H-capped silicon (100)-(2×1) surface, one H on each atom of the dimers, reaction Si-H* + Ru(chd)(CO)3 → Si-Ru(CO)3(chd·H)* (Ru(chd)(CO)3 = tricarbonyl(1,3-cyclohexadiene)ruthenium), 1.18 nm² surface unit cell by HSE06-D3(BJ)//r2SCAN+rVV10 (remark: r2SCAN+rVV10 missed its lab check on barriers; the saddle may be that of another motion) => activation barrier (from the adsorbed state) 1.20 eV, transition-state energy (relative to the separated reactants) 0.60 eV
hydroxylated (101) face of α-cristobalite (SiO$_2$) bearing 4.9 Q³ silanols per nm², etch step (*O)3SnF + H2O(g) → (*O)2SnF(OH)···*OH (H2O adding across the Sn-O back bond; Sn in place of the reacting Si atom), 1.63 nm² supercell by r2SCAN+rVV10 (remark: this method missed its lab check on barriers) => activation barrier (from the adsorbed state) 0.67 eV, transition-state energy (relative to the separated reactants) -0.38 eV, reverse barrier 0.34 eV
clean Si(001)-2×1, reaction GeH4(g) → GeH3* + H* (dissociative adsorption) at the two atoms of one dimer (bare Ge and bare Ge), 2.36 nm² cell by RPBE//r2SCAN+rVV10 (remark: r2SCAN+rVV10 missed its lab check on barriers) => activation barrier (from the adsorbed state) 0.55 eV, transition-state energy (relative to the separated reactants) 0.66 eV, reverse barrier 1.73 eV, overall barrier (largest rise from any state to a later one) 0.66 eV